Computed values

With RPBE on r2SCAN geometries, we obtain for vacancy-mediated Sc diffusion in Ni3Si (Pm-3m) (from Sc_Ni plus V_Ni, ground-state pair has Sc moved to the Si sublattice, rich-limit chemical potentials from the elements or vanishing vacancy formation energy, competing compounds neglected) (remark: the same calculation in r2SCAN missed its lab check; an upper bound; diffusion in real samples may be far faster) an activation energy of diffusion with equilibrium vacancies (Ni-rich) of 2.06 eV and an activation energy of diffusion with equilibrium vacancies (Si-rich) of 1.49 eV.
Calculations on vacancy-mediated Rh diffusion in TaN (P-6m2) (substitutional on the N site, paired with a N vacancy, chemical potentials limited by the elemental phases or spontaneous vacancy formation, competing compounds neglected) with RPBE on r2SCAN geometries (remark: the same calculation in r2SCAN missed its lab check; diffusion in real samples may be far faster) yield an activation energy of diffusion with equilibrium vacancies (Ta-rich) of 4.95 eV and an activation energy of diffusion with equilibrium vacancies (N-rich) of 6.84 eV.
Calculations on vacancy-mediated Ga diffusion in TiSi (Pnma) (on the Si site, paired with a V_Si, axes b < c < a, rich limits from the pure elements or spontaneous vacancy formation, competing phases ignored) with RPBE on r2SCAN geometries (remark: the same calculation in r2SCAN missed its lab check; diffusion in real samples may be far faster) yield an activation energy of diffusion with equilibrium vacancies (Ti-rich) of 3.81 eV and an activation energy of diffusion with equilibrium vacancies (Si-rich) of 5.29 eV.